Simulation summary

formula  space group  case  functional  result
Al5As3Sb2  C2  point defect Te_Sb, 1 of 6 replaced  DFT-PBE  a-axis lattice constant 13.23 Å; b-axis lattice constant 5.940 Å; c lattice constant 9.365 Å; ⟨dNN⟩ (dopant site, 4-fold coordination) 2.762 Å; ΔV_atom/V_atom 0.268 %
wurtzite mercury sulfide  P6_3mc  point defect Cu_Hg, 1 of 18 replaced  PBE+D3  calculated electronic gap between occupied and empty levels 0.000 eV